First-principles data

r²SCAN+rVV10 gives the etch step (*Si)(*SiH)2SiH + H2(g) → (*SiH)2SiH2 + *SiH (H2 breaking the Si-Si back bond) on (110) surface of silicon with every outermost atom terminated by a single hydrogen atom (lateral cell size: 1.25 nm²) a length of the new Si-H bond in the product (shorter of two) of 1.49 Å and a length of the new Si-H bond in the product (longer of two) of 1.49 Å. r²SCAN+rVV10 gives the etch step H(g) → H (on the site's neighbour Si), with none of the surface's bonds parted (the first reaction of H• near the Si-Si back bond of (*Si)2SiH2; once the site has reacted with 1 H2) on (100)-oriented Si0.5Ge0.5 with a 2×1 surface whose dimer atoms each carry one H (at a site with one Si that starts bonded to Si at 2.35, Si at 2.36, Si at 2.39 and Ge at 2.41 Å, 1.22 nm² cell) (remark: one random arrangement of the alloy) a length of the new Si-H bond in the product of 1.55 Å. r²SCAN+rVV10 predicts that the reaction O-SiH(NMe2)2* → O-SiH2(NMe2)* + MeN=CH2 (β-hydride elimination; following O-H* + SiH(NMe2)3 → O-SiH(NMe2)2* + HNMe2; the grafted Si is bonded to one O of the surface) on amorphous SiO2 with 4.1 OH/nm² (1.45 nm² simulation cell) (remark: one patch of a glass that a learned potential made) has a length of the new Si-H bond in the product of 1.49 Å.